DFT results

PBEsol run on β-Si3N4(0001) with 6.0 NH2/nm² and 6.0 NH/nm², band of the Mo-N stretch of N bonded to two C and Mo (mixed with the skeletal bend at C bonded to three C and N; the lower in wavenumber of 2 such; one mode per cell) at the reacting site after the step N-H* + Mo(NtBu)2(NMe2)2 → N-Mo(NtBu)2(NMe2)* + HNMe2, in-plane cell area of 1.5 nm² (remark: the product may have lower forms) finished: bond length averaged over the stretching bonds = 1.961 angstrom
ωB97M-V/SMD//B3LYP-D4 run on fifth transition state in the aqueous cleavage of the Si-O bond of SiF3-OSn(OH)3 (a cluster model of a silicate of Sn) by OH⁻, 3 further explicit waters, etchant at 1 mol/L, associative path; at this point: Si-O breaks finished: Si-O WBO (bond to leaving group) = 0.06, charge of the central Si in Knizia's intrinsic atomic orbital scheme = 2.00 e, IAO charge on the leaving O = -0.93 e
harmonic transition-state theory on optB88-vdW//rev-vdW-DF2 run on reaction MoHCp(CO)3* → MoHCp(CO)2* + CO* on Mo(110) precovered with 11.4 H per nm², in-plane cell area 1.75 nm² (remark: the same calculation in rev-vdW-DF2 missed its lab check on clean surfaces' barriers; it may split as it lands; the saddle has no imaginary mode on a rigid slab; DFT didn't follow the whole path; the saddle is mainly another motion than the bond's breaking; may be too fast, as any rise to the separated fragments isn't counted) finished: log10 kf(200 °C) in s⁻¹ = 12.3, log10 kf(300 °C) in s⁻¹ = 12.5, log10 kf(400 °C) in s⁻¹ = 12.6
RPBE ΔSCF on r2SCAN+rVV10 geometries run on pristine Pd(111), C atom (bonded to H and 2 C, and to Pd of the surface; one of 3 alike) of intact adsorbed pyridine, coverage 0.95 × 10¹⁴ cm⁻² (remark: not checked against measurements) finished: core-level C 1s binding-energy shift (relative to C bonded to H and 2 C in gaseous pyridine, a mean over 3 such atoms, after adding the adsorbate-free surface's work function) = -1.41 eV
rev-vdW-DF2 run on the reaction SiHCl3* → SiCl3* + H* on Ni-terminated δ-Ni2Si(100) (axes b < a < c) precovered with 5.7 CO per nm², 1.05 nm² cell (remark: this method missed its lab check on clean surfaces' barriers; the layer rearranges into a higher form than its reference, and a lower one may exist; it may split as it lands) finished: ETS − EIS, with the adsorbed reactant as initial state = 0.15 eV
HISS run on O vacancy near the interface of orthorhombic HfO2(100) on amorphous Al2O3, in orthorhombic HfO2, 0.1 Å from interface 2, at a mixed 1Al/2Hf coordinated site (remark: one site in one model; the same calculation in HSE06 missed its lab check) finished: thermodynamic transition level (+2/0) with respect to the valence band maximum of orthorhombic HfO2 = 5.00 eV
r²SCAN run on H-modified TiN(100) (11.2 H nm⁻² added to the bare surface), recoil ejection of NH3 from the surface, whole NH3 group kicked along the outward surface normal, 1 N–Ti bond to the surface, group's N atom 0.49 Å below the topmost atom, 0.71 nm² cell, 0 K (remark: not checked against measurements) finished: unrelaxed removal energy of neutral NH3 (all atoms fixed) = 1.17 eV
HSE06 on r2SCAN geometries run on In-Ga-Zn oxide (amorphous, 3:2:1 metal atomic ratio), In atom (bonded to 6 O; 2.93 Å from the defect) at interstitial H (charge -1; as a hydroxyl; nearest metals Ga at 2.4 Å, Ga at 2.5 Å, In at 2.6 Å, In at 2.9 Å and Ga at 3.3 Å) (remark: such values missed their lab check, which had only other elements; a learned potential made the glass; metals trap two of the electrons, and in HSE06 such forms are almost never as stable as charge +1) finished: C_Q (e²qQ/h) of ¹¹⁵In = 141 MHz